First-principles data

CoNi2 (I4/mmm), biaxially strained by -0.5% in the (001) plane by PBEsol -> net magnetization 0.99 μB/atom
CMoNTa (Pmn2_1), cell parameters taken from TaNbCN by PBEsol -> density of states N(E) averaged over approximately EF ± 0.2 eV 0.457 states/eV per atom